Calculated properties

Formula	Case	Theory	Remark	Arrhenius E$_{a}$ of the reaction from the adsorbed state at 250 °C [eV]	log10 of the surface reaction rate constant relative to the adsorbed state, k in s⁻¹, T = 250 °C	lg(k$_{rev}$/s⁻¹), T = 250 °C	log10 of the site-normalised forward rate (s⁻¹) at 250 °C, reverse step neglected
clean Cu(111) surface	reaction Ru(tmm)(CO)3 → Ru(tmm)(CO)2* + CO* (Ru(tmm)(CO)3 = tricarbonyl(trimethylenemethane)ruthenium) at a full inhibitor layer of 1,3-diisopropylimidazol-2-ylidene (bound by IiPr → IiPr*; 1.3 per nm²), less one molecule per cell,, A = 1.48 nm², P = 10 Pa	transition-state theory on optB88-vdW//r²SCAN+rVV10	not checked against measurements; with estimated vibrations	0.29	10.3	2.5	1.8